Calculated properties

- orthorhombic thallous fluoride (space group Pbcm), sheet, 3-layer-thick film: rev-vdW-DF2 conduction band minimum below the vacuum level 2.73 eV
- NbWTe4 (space group P-6m2), I substituting for Te (next to 3 Nb), 1 in 16: PET-OMat-S (machine-learned potential) (remark: doubtful: it includes the strain energy of another functional's geometry) substitution energy E_sub -0.27 eV
- rock-salt hafnium mononitride (space group Fm-3m), neutral O interstitial defect, 32-atom host supercell, N-rich regime: r²SCAN (remark: doubtful: it includes the strain energy of another functional's geometry) energy of formation -1.07 eV
- trigonal sodium titanium tungsten oxide (NaTiWO4) (space group P3m1), sheet, 1L nanosheet: LDA DOS near EF (about ±0.2 eV) 0.507 states/eV per atom, spin polarisation near the Fermi level 27.89 %, max. atomic spin moment ms 0.506 μB
- hexagonal tungsten dioxide (space group P63/mmc), sheet, 2-layer-thick film: rev-vdW-DF2 mean nearest-neighbour distance 2.051 Å, distance between the outermost atomic planes 7.532 Å, average interlayer distance d 5.053 Å
- rutile-type ruthenium oxide: PBE length of lattice vector a 4.526 Å, c lattice constant 3.120 Å [experiment: a = 4.51, c = 3.11 Å (tetragonal)]
- MgO2 (space group R-3m), (11-20) surface, 6.3 Å film: PBEsol mean nearest-neighbour distance 1.653 Å, slab thickness between the outermost nuclei 4.695 Å, min. internuclear distance 1.472 Å
- trigonal BC2Hf2Zr (space group P3m1), Nb substituting for Zr, substituted fraction x = 1/4: PBE DOS near EF (about ±0.4 eV) 0.248 states/eV per atom
- (010)-oriented orthorhombic ordered Sc0.8In0.2N surface (space group Immm), 4.6 Å slab: PBE conduction band minimum below the vacuum level 2.79 eV
- cubic vanadium nickel silicide (VNiSi) (space group F-43m), (110) face, 3.9 Å slab: PET-OMat-S (machine-learned potential) E_surf 2.05 J/m²
- PdAu (space group R-3m), In substituting for Pd, under +0.8% of biaxial strain in the (0001) plane ({111} on the underlying cubic axes), 1 in 16: PBEsol length of lattice vector a 2.840 Å, c lattice constant 13.67 Å, ⟨d⟩ from the doped site to its 12 NNs 2.843 Å, change in average atomic volume 0.478 %
- (110)-oriented double perovskite barium yttrium tantalate surface (space group Fm-3m), 11.9 Å slab: PBEsol mean nearest-neighbour distance 2.149 Å, slab thickness between the outermost nuclei 11.29 Å, min. internuclear distance 1.856 Å